Calculated properties

Cu₅Rh₂ (110) [No. 15] (8.3 Å film) was studied in HSEsol (remark: doubtful: it includes the strain energy of another functional's geometry), where its surface energy equals 2.03 J/m². Within SevenNet-0 (machine-learned potential), the neutral platinum vacancy (site 3 of 7) in In₅Pt₁₁ [No. 10] (32-atom cell, Pt-rich) is found to have a formation energy of 0.77 eV. Within GGA-PBEsol, Ca4Pt3 [R-3m] is found to have a density of states within about 0.2 eV of the Fermi level of 0.336 states/eV per atom, a shear modulus (Hill average) of 27.24 GPa, a Young's modulus (Hill average) of 71.08 GPa, an elastic constant C11 of 97.22 GPa, an elastic constant C12 of 46.97 GPa and an elastic constant C13 of 41.67 GPa. Neutral lithium in an interstitial position in GeS₂O₈ [No. 12] (33-atom cell, from the pure elements) was studied in SevenNet-l3i5+D3(BJ) (machine-learned potential), where its formation energy equals -3.32 eV. Within HSE06, In₄RhSc₅ (110) [No. 123] (8.9 Å film) is found to have a computed band gap of 0.00 eV. Within r²SCAN, ordered Ca₂AgIn₀.₅Ga₀.₅ (112̄0) [No. 166] (5.2 Å film) is found to have a computed band gap of 0.00 eV. W substituting for Nb (site 1 of 3) in TiNb7 [I4/mmm] (1 in 28) was studied in r2SCAN+SOC, where its density of states within about 0.4 eV of the Fermi level equals 1.428 states/eV per atom. SnCd₄Se₅ [No. 139] was studied in PET-MAD-S 1.6 (machine-learned potential), where its bulk modulus equals 60 GPa. Within PET-OMat-S (machine-learned potential), MgBaAsH (101) [No. 129] (11.9 Å film) is found to have a surface energy of 0.60 J/m². Within MS2, RhLiSe₂ (101̄0) [No. 164] (13.0 Å film) is found to have an electron affinity of 4.96 eV. Co substituting for Cu in Cu3AsS4 [P-43m] (1 in 12) was studied in GGA-PBEsol, where its substitution energy equals 0.12 eV. Within r²SCAN, Zn₂NiSr₂P₃ [No. 194] is found to have a density of states within about 0.4 eV of the Fermi level of 0.313 states/eV per atom and a largest spin moment on one atom of 0.244 μB. AlCu₂Pt (010) [No. 12] (8.3 Å film) was studied in r²SCAN, where its surface energy equals 1.91 J/m². Within r²SCAN, FeMn₇ [No. 225] is found to have a density of states within about 0.4 eV of the Fermi level of 1.251 states/eV per atom, a spin polarisation near the Fermi level of 14.18 % and a largest spin moment on one atom of 1.776 μB. Within GGA-PBEsol, ordered Ca₃Sn₀.₅Si₀.₅O [No. 139] is found to have a formation energy of -1.62 eV per atom. Within GGA-PBEsol, a cadmium-for-gallium substitution (next to 1 In, 1 S and 2 Se) in a sheet of ordered In₀.₇₅Ga₀.₂₅Se₀.₇₅S₀.₂₅ (1 in 4) is found to have an electron affinity of 5.65 eV.